First-principles data

Q: What does TPSS give for AuGaTe2 in P3m1, #156?
A: The density of states within about 0.2 eV of the Fermi level is 0.303 states/eV per atom and the mean Fermi velocity is 3.297 10⁵ m/s.

Task: estimate the DFT-PBEsol result for CSiSn2 in P3m1, #156.
Answer: volume 21.3 Å³ per atom

Q: What does MACE-MPA-0 (machine-learned potential) give for Pb2BiNbO6 in Pmm2 (remark: doubtful: it includes the strain energy of another functional's geometry)?
A: The energy of formation is -1.76 eV per atom.

Task: estimate the DFT-PBEsol result for α-AlLiO2 (+2% biaxial strain in the (0001) plane, other dimensions held).
Answer: theoretical band gap 5.52 eV